Simulation summary

| Compound | Symmetry | System | Method | Remark | Result |
|---|---|---|---|---|---|
| ZrO2 + 6.25 at.% Er (cation basis), orthorhombic Pbca, antipolar, with 1.56% of O sites empty to balance the dopant charge | - | +2% biaxial strain relative to the polar phase's (111) plane, lowest-energy orientation for this phase, one Zr30Er2O63 SQS cell | r²SCAN+rVV10 | not checked against measurements; 4f levels left out | computed band gap (counting any defect levels) 4.0 eV |
| alpha-Al2O3 | - | (C_O + Ge_Al) complex, charge 0, spin 1/2, about C1 symmetry, nucleus: Ge with 1 C at 1.83 Å and 5 O at 1.88 to 2.09 Å, part of the defect, 1.83 Å from the atom with the most spin | HSE06 | the isotropic part lacks core polarization | ⁷³Ge Fermi contact hyperfine interaction 27.2 MHz; uniaxial part (A∥ − A_iso)/2 of the Ge-73 hyperfine tensor -1.10 MHz |
| hexagonal MoP | P-6m2 | Ge solute, rich limits from the elemental reference phases or the onset of spontaneous vacancy formation, neglecting secondary compound phases | r2SCAN | this method missed its lab check | activation energy for P-vacancy-mediated diffusion at equilibrium under Mo-rich conditions, referenced to the most stable site 3.71 eV; Q (V_P mechanism, equilibrium, P-rich, from the most stable site) 5.13 eV |
| cubic AlRu | Pm-3m | Sb_Ru center, rich limits from the elemental reference phases or the onset of spontaneous vacancy formation, neglecting secondary compound phases | r2SCAN | not checked against measurements; may not be converged with the cell's size | defect formation energy of dissolved Sb, Ru-rich chemical potentials, bulk Sb reference 1.48 eV; defect formation energy of dissolved Sb, Al-rich chemical potentials, bulk Sb reference 0.06 eV |
| tetragonal ZnMgSe2 | P-4m2 | Ge_Se center, alloy with ordered site occupancies | DD-RSH-CAM | this charge state isn't settled | nearest-neighbor Ge-Se distance (charge state +4) 2.53 Å; germanium displacement from the lattice site in the +4 charge state 2.14 Å; nearest-neighbor Ge-Zn distance (charge state +2) 2.40 Å; germanium displacement from the lattice site in the +2 charge state 1.77 Å; nearest-neighbor Ge-Zn distance (charge state +1) 2.69 Å; germanium displacement from the lattice site in the +1 charge state 0.15 Å |
| baddeleyite-type HfO2 | - | (Ba_Hf + N_O) complex, lowest-energy configuration for each charge state | HSE06 | not checked against measurements | formation enthalpy change ΔHf of the defect (q = +3, EF = E_VBM) at -1.5% hydrostatic volumetric strain 316 meV; formation enthalpy change ΔHf of the defect (q = +3, EF = E_VBM) at +1.5% hydrostatic volumetric strain -366 meV; E_form(ε_biax = -2%) − E_form(ε_biax = 0), (001) plane, q = +3, EF = EV 447 meV; E_form(ε_biax = +2%) − E_form(ε_biax = 0), (001) plane, q = +3, EF = EV -710 meV; formation energy change ΔE_form at the VBM for defect charge +3 (uniaxial stress ∥ [100], -1% strain) 17 meV; formation energy change ΔE_form at the VBM for defect charge +3 (uniaxial stress ∥ [100], +1% strain) -53 meV |
| elementary step Rh(acac)3* → Rh(CH3C(O)CHC(CH2)O)(acac)2* + H* on Rh(211) with 5.6 CO nm⁻² preadsorbed | - | 1.78 nm² cell, acac: acetylacetonate | harmonic transition-state theory on optB88-vdW//rev-vdW-DF2 | the same calculation in rev-vdW-DF2 missed its lab check on clean surfaces' barriers; any barrier to entering the layer is left out; may be too fast, as any rise to the separated fragments isn't counted | log10 of the probability of reaction per impinging gas molecule at 300 °C, provided the layer does not block it 0.0 |
| hydroxylated wurtzite ZnO(0001) surface with 5.6 OH per nm² in bridge sites | - | surface O atom (bonded to H and Zn; accepting 2 H bonds from O; 0.6 Å above the adsorbate-free surface's top heavy atom) beside intact adsorbed H2O, θ = 0.92 nm⁻² | PBEsol ΔSCF on r²SCAN+rVV10 geometries | the slab has an unscreened polarization field; the slab's own field lowers the top's lines by roughly 0.2 eV against the substrate's; a bond of the surface opens | EB(O 1s) (adsorbate-free surface E_vac = 0, calibrated to one experimental line) 534.33 eV; O 1s BE shift from the substrate signal 0.81 eV |
| bare Cu(111) | - | one impact of a neutral 35 eV Ar atom, incident along the normal, on a line that passes 0.71 Å from Cu at the top and 1.90 Å from Cu at the top, slab at 0 K | r²SCAN molecular dynamics | one trajectory, not a mean | final kinetic energy Ek of the atoms left behind after a 537 fs simulation 5.46 eV; ΔPE at the last time step (537 fs) 6.79 eV; energy dissipated by the damping representing the surrounding solid by the end of the 537 fs run 17.13 eV |
| rutile TiO2 | - | Au_Ti center, total magnetic moment 1 μB for q = -2 and 0 μB for q = -3, metastable configuration at q = -2 | HISS | depends on the cell's size; a lower state was found; such values missed their lab check | reorganisation energy λ for q = -2, starting at the q = -3 equilibrium geometry 0.86 eV; Huang–Rhys factor in charge state -2, starting from the geometry of charge state -3 17; effective phonon energy ħΩ in charge state -2, along the -2/-3 configuration coordinate 43 meV; reorganisation energy λ for q = -3, starting at the q = -2 equilibrium geometry 0.80 eV; Huang–Rhys factor in charge state -3, starting from the geometry of charge state -2 17; effective phonon energy ħΩ in charge state -3, along the -2/-3 configuration coordinate 37 meV |
| freestanding Hf0.5Zr0.5O2 membrane with (111) faces and 6 cation layers, derived from the monoclinic P21/c polymorph | - | alternating Hf/Zr cation planes, unpassivated, 2 La_Hf + 1 V_O per 49 Å² surface cell, dopants in the subsurface (second) cation layer | PBEsol on r²SCAN+rVV10 geometries | not checked against measurements | solution energy (hexagonal La2O3 consumed, monoclinic HfO2 formed) 0.065 eV per La; change in vacuum-level offset upon doping (face nearer the dopants minus far face) -0.66 eV |
| near-interfacial O_i defect in an a-HfO2/a-In2O3 stack | - | depth of 3.1 Å in amorphous HfO2 from interface 1, 3 Hf neighbor(s) in charge state 0, 3 Hf neighbor(s) in charge state -2 | r2SCAN | one site in one model; includes a wider rearrangement of the stack; the defect moves or rebonds away from this site; not converged with the cell's size; its depth differs with its charge; the same calculation in HSE06 missed its lab check | effective correlation energy U_eff at charge state -1 -1.18 eV |
| hexagonal La2O3 | P-3m1 | Ni on La's site, charge -1, spin 1, about C3v symmetry, nucleus: Ni with 4 O at 2.00 to 2.03 Å, part of the defect and with the most spin | r²SCAN on HSE06 geometries | transition-metal guests' couplings missed their lab check; much of the isotropic part may be the PAW potential's error; the orbital term is left out, and may be large | A_iso(⁶¹Ni) 37.6 MHz |
| GaN | - | (As_N + As_N) complex, charge +1, spin 1/2, about Cs symmetry, nucleus: Ga with 3 N at 1.92 Å and 1 As at 2.34 Å, 2.34 Å from the atom with the most spin, mean of 2 alike | DD-PBE0 on HSE06 geometries | the isotropic part lacks core polarization | Fermi contact term for ⁶⁹Ga 106 MHz; dipolar hyperfine coupling T(⁶⁹Ga) (A∥ = A_iso + 2T) 26.1 MHz |
| gaseous GeHEt | - | name: ethylhydridogermanium | binary-encounter-Bethe (BEB) theory on G0W0 levels//ωB97X-D3(BJ) | not checked against measurements | total electron-impact ionization cross section at 70 eV 10.7 Å²; total electron-impact ionization cross section at 100 eV 10.0 Å²; total electron-impact ionization cross section at 200 eV 7.54 Å²; total electron-impact ionization cross section at 500 eV 4.24 Å²; total electron-impact ionization cross section at 1000 eV 2.53 Å² |
| amorphous Ga-Zn oxide (Ga:Zn = 2:1) | - | O atom (bonded to 3 Ga; 2.53 Å from the defect) at interstitial H (charge -1; as a hydroxyl; nearest metals Ga at 2.4 Å, Ga at 2.4 Å, Ga at 2.6 Å, Ga at 2.9 Å and Ga at 3.0 Å) | LAK on r²SCAN geometries | such values missed their lab check; a learned potential made the glass; metals trap two of the electrons; includes a lasting rearrangement of the glass | C_Q (e²qQ/h) of ¹⁷O 5.41 MHz |